Computed values

Q: What does PW91 give for cubic ordered Sn0.75Ge0.25Te [No. 221] (remark: doubtful: it includes the strain energy of another functional's geometry)?
A: The alloy formation enthalpy from the Fm-3m parent compounds SnTe and GeTe is 23.17 meV/atom.